| formula | space group | system | method | remark | result |
|---|---|---|---|---|---|
| trigonal Cl6 Cs1 Ta1 Tl1 | P3m1, #156 | biaxially strained by +3% in the (0001) plane | DFT-PBEsol | - | density of states within about 0.2 eV of the Fermi level 1.065 states/eV per atom; energy relative to the unstrained cell 5.315 meV/atom; mean in-plane stress, positive in tension 0.932 GPa |
| tetragonal Au2 Co1 Fe4 Pd1 | I4/mmm, #139 | at the lattice parameters of Fe4CoPdNi2 | DFT-PBEsol | - | density of states within about 0.2 eV of the Fermi level 0.612 states/eV per atom; spin polarisation near the Fermi level -39.88 %; largest spin moment on one atom 2.511 μB |
| cubic N1 V4 | Pm-3m, #221 | - | DFT-PBEsol | - | density of states within about 0.2 eV of the Fermi level 1.238 states/eV per atom |
| tetragonal Fe2 Sn2 Y1 | I4/mmm, #139 | at the lattice parameters of YPd2Sn2 | WC | - | density of states within about 0.2 eV of the Fermi level 1.160 states/eV per atom; spin polarisation near the Fermi level -67.43 %; largest spin moment on one atom 2.558 μB |
| cubic Fe4 Hf1 Pd1 | F-43m, #216 | - | hybrid DFT (HSE06) | - | density of states within about 0.2 eV of the Fermi level 0.459 states/eV per atom; spin polarisation near the Fermi level -27.03 %; shear modulus (Hill average) 73.13 GPa; Young's modulus (Hill average) 186.9 GPa; elastic constant C11 228.3 GPa; elastic constant C12 96.00 GPa |
| rhombohedral B3 Fe2 Ni1 | R32, #155 | at the lattice parameters of Fe2RuB3 | DFT-PBEsol | - | density of states within about 0.2 eV of the Fermi level 0.621 states/eV per atom; spin polarisation near the Fermi level -34.19 %; elastic constant C11 252.8 GPa; elastic constant C12 153.1 GPa; elastic constant C13 227.6 GPa; elastic constant C33 206.7 GPa |
| cubic Cr1 Ru1 Ti2 | Fm-3m, #225 | - | DFT (LDA) | - | density of states within about 0.2 eV of the Fermi level 1.104 states/eV per atom; mean Fermi velocity 3.991 10⁵ m/s; largest spin moment on one atom 0.000 μB |
| triclinic Mo2 W1 | P-1, #2 | external pressure of 10 GPa | DFT-PBEsol | - | density of states within about 0.2 eV of the Fermi level 0.565 states/eV per atom |
| tetragonal Ba1 Sn1 | P4/mmm, #123 | - | DFT-PBEsol | doubtful | density of states within about 0.2 eV of the Fermi level 0.492 states/eV per atom; mean Fermi velocity 7.517 10⁵ m/s; energy relative to the P63/mmc structure -93.73 meV/atom |
| CaIrO3 | P6322 | at 6 GPa | DFT (LDA) | - | density of states within about 0.2 eV of the Fermi level 0.506 states/eV per atom |
| Ta4AuC2As | P-6m2 | - | TM | - | density of states within about 0.2 eV of the Fermi level 0.401 states/eV per atom |
| orthorhombic Ag1 Ni2 Sn1 | Ama2, #40 | - | TM | - | density of states within about 0.2 eV of the Fermi level 0.636 states/eV per atom |